DFT results

interstitial S in the Ir(111) subsurface, S areal density 1.7 nm⁻², energetically preferred site in the top 2.15 Å of the solid by rev-vdW-DF2 (remark: this method missed its lab check on pure metals; metastable, as a structure with a displaced host atom lies lower) → absorption energy (S taken from gaseous H2S minus H2, negative if exothermic) 1.91 eV, energy relative to S on the surface 4.28 eV
extra Rh atom in organosilicate glass (SiCOH) with one methyl group to each Si, in charge state 0, mean value across supercells by DFT (r2SCAN) (remark: the glass is a bond-switching model) → Bader charge of Rh (at the transition state of migration) 0.11 e, net spin moment (at the transition state of migration) 1 μB, distance from Rh to its nearest atom (at the transition state of migration) 1.83 Å, strain energy of the glass (at the transition state of migration) 0.39 eV
pristine MgO(100) after adsorption of 2.8 HF/nm², 1.41 nm² slab cell by r2SCAN+rVV10 (remark: a rebuilt layer, which a real surface needn't reach; from a provisional projection) → mean ICOHP of the intact back bonds to Mg before the modification (surface O bonded to 1 H of the added atoms) -1.45 eV, mean ICOHP of the intact back bonds to Mg after the modification (surface O bonded to 1 H of the added atoms) -1.14 eV
gaseous HfCl4, 10 Pa in 100 Pa of N2 by ωB97M(2)//PBE0-D3(BJ) (remark: not checked against measurements) → log10 of the equilibrium fraction of formula units that are monomers (100 °C) 0.0, log10 of the equilibrium fraction of formula units that are monomers (200 °C) 0.0, log10 of the equilibrium fraction of formula units that are monomers (300 °C) 0.0, log10 of the equilibrium fraction of formula units that are monomers (400 °C) 0.0